| Crystal | System | Method | Remark | Reaction energy of putting back the most weakly held molecule [eV] |
|---|---|---|---|---|
| bare W(110) | full inhibitor layer of hexamethyldisilazane (bound by SiMe3(NHSiMe3) → Si2C6H18N* + ½ H2), 1.48 nm² cell, 2.0 molecules per nm² | rev-vdW-DF2//r2SCAN+rVV10 | r2SCAN+rVV10 missed its lab check on layers' densities and losses; a molecule has in effect broken; other bonds change too | -1.04 |
| dehydrated surface of amorphous SiO2 bearing strained, exposed Si centers and 1.4 free OH groups per square nanometer | full inhibitor layer of aniline (bound by aniline → C6H6N* + H*, opening a bond of the surface), supercell area 1.45 nm², surface density 1.4 molecules per nm² | r2SCAN+rVV10 | this method missed its lab check on layers' densities and losses; one more molecule would fit; one patch of a glass that a learned potential made; sensitive to the site; the layer with a gap isn't in its best packing; the slab has a lower form | -3.02 |
| OH-covered wurtzite CoO(0001) (5.7 bridging OH/nm²) as a model for the native oxide on Co | full inhibitor layer of pyridine (bound by pyridine → pyridine*), supercell area 1.40 nm², surface density 2.8 molecules per nm² | r2SCAN+rVV10 | this method missed its lab check on layers' densities and losses; the layer with a gap isn't in its best packing; this layer may not form | -1.78 |